Simulation summary

## CdI2-type HfS$_2$, substitutional Li on the Hf site (Li$_{\mathrm{Hf}}$)
DD-RSH-CAM results
distance from the Li atom to its nearest neighbour, S (charge -3): 2.60 Å
displacement of the Li atom from the lattice site (charge -3): 0.02 Å